Calculated properties

Within rSCAN, Na2 Sb1 Te4 Y1 in P2/m, No. 10 (remark: doubtful: it includes the strain energy of another functional's geometry) is found to have an E_f of -1.0 eV/atom.